According to PET-OMat-S (machine-learned potential), hexagonal YNiPdAl3 (P63/mmc) has a V/N of 16.9 Å^3/atom.